First-principles data

formula	symmetry	theory	result
C14H9Cu2N5S2	P-1	DFT-HSE06	calculated min. direct gap 2.27 eV; calculated E_g (with SOC) 2.20 eV
Fr2KInAs2	Ibam	r2SCAN+rVV10	calculated min. direct gap 0.88 eV; calculated E_g (with SOC) 0.78 eV; calculated direct gap E_g,dir with spin-orbit coupling included 0.89 eV
NiMgO2	I41/amd	DFT-HSE06	calculated min. direct gap 5.25 eV
Rb2CaZn2O4	C2/m	DFT-HSE06	calculated min. direct gap 3.59 eV; calculated E_g (with SOC) 3.58 eV
Ti2Zn2SrO7	Imm2	DFT-HSE06	calculated min. direct gap 4.84 eV; calculated E_g (with SOC) 4.17 eV
RbTiF5	Imma	DFT-r2SCAN	calculated min. direct gap 4.62 eV
Zn3Se2S	Cc	DFT-HSE06	calculated min. direct gap 2.68 eV; calculated E_g (with SOC) 2.59 eV
Fr3Sb2Br9	P-3m1	DFT-HSE06	calculated min. direct gap 2.42 eV; calculated E_g (with SOC) 2.27 eV; calculated direct gap E_g,dir with spin-orbit coupling included 2.31 eV
K2BiCrSe4	P2/m	r2SCAN+rVV10	calculated min. direct gap 1.09 eV; calculated E_g (with SOC) 0.87 eV
Cu3AgCl4	I-42m	DFT-r2SCAN	calculated min. direct gap 0.76 eV
HgRbCsCl4	P21/m	DFT-HSE06	calculated min. direct gap 4.10 eV; calculated E_g (with SOC) 4.09 eV; calculated direct gap E_g,dir with spin-orbit coupling included 4.09 eV
RbKIn2Te4	I422	DFT-HSE06	calculated min. direct gap 2.08 eV; calculated E_g (with SOC) 1.58 eV; calculated direct gap E_g,dir with spin-orbit coupling included 2.06 eV
ThIrSb	F-43m	DFT-HSE06	calculated min. direct gap 1.14 eV; calculated E_g (with SOC) 1.00 eV; calculated direct gap E_g,dir with spin-orbit coupling included 1.00 eV
ordered Mg0.5Zn0.5Te	Pmn21	DFT-HSE06	calculated min. direct gap 2.69 eV; calculated E_g (with SOC) 2.40 eV; calculated direct gap E_g,dir with spin-orbit coupling included 2.40 eV
CrAg3O4Cl	P4/nmm	DFT-HSE06	calculated min. direct gap 2.60 eV; calculated E_g (with SOC) 2.26 eV
Ru4Ti3Si	R-3m	DFT-HSE06	calculated min. direct gap 0.48 eV; calculated E_g (with SOC) 0.42 eV; calculated direct gap E_g,dir with spin-orbit coupling included 0.42 eV